First-principles data

| Formula | System | Theory | Remark | Bond dissociation energy at 0 K [eV] |
|---|---|---|---|---|
| gas-phase dissociation HfCl3(acac) → HfCl3 + acac | acac: acetylacetonato | PBE0-D3(BJ)//ωB97X-D3(BJ) | not checked against measurements | 5.46 |
| loss of CO from Mo(CO)(NH3) to give Mo(NH3) in the gas phase | - | B2GP-PLYP-D3(BJ)//ωB97X-D3(BJ) | not checked against measurements; a ground state's spin is unsure | 1.34 |
| gas-phase dissociation BCl(OiPr) → B(OiPr) + Cl | - | PBE0-D3(BJ)//ωB97X-D3(BJ) | not checked against measurements | 3.42 |
| the gas-phase dissociation MoF4Cl2 → MoF4Cl + Cl | - | ωB97M-V//ωB97X-D3(BJ) | not checked against measurements | 1.54 |
| the gas-phase dissociation (CH2SiH2)3 → C3H11Si3 (SMILES [CH]1[SiH2]C[SiH2]C[SiH2]1) + H | parent molecule: 1,3,5-trisilacyclohexane | r2SCAN-D4//ωB97X-D3(BJ) | not checked against measurements | 3.98 |
| gas-phase dissociation GeMe3(CF3) → GeMe3 + CF3 | - | ωB97M-V//ωB97X-D3(BJ) | not checked against measurements | 3.61 |
| gas-phase dissociation As2 → As + As | parent molecule: diarsenic | CCSD(T)//ωB97X-D3(BJ) | not checked against measurements | 3.66 |
| gas-phase dissociation MoCp(allyl)(CO)2 → MoCp(allyl)(CO) + CO | - | PBE0-D3(BJ)//ωB97X-D3(BJ) | not checked against measurements; a ground state's spin is unsure | 2.26 |
| the gas-phase dissociation SiH2(C2H4) → SiH2 + C2H4 | - | B2GP-PLYP-D3(BJ)//ωB97X-D3(BJ) | not checked against measurements | 1.92 |
| the gas-phase dissociation Zn(OH)(iPr-amd) → Zn(iPr-amd) + OH | iPr-amd: N,N'-diisopropylacetamidinato | r2SCAN-D4//ωB97X-D3(BJ) | not checked against measurements | 4.15 |
| the gas-phase dissociation Nb(NtBu)(OH)3 → Nb(NtBu)(OH)2 + OH | - | PBE0-D3(BJ)//ωB97X-D3(BJ) | not checked against measurements | 4.95 |
| removal of one fluorine atom from an isolated MoHF5 molecule to leave MoHF4 | - | CCSD(T)//ωB97X-D3(BJ) | not checked against measurements; some of this molecule's thresholds have a large triples correction | 3.37 |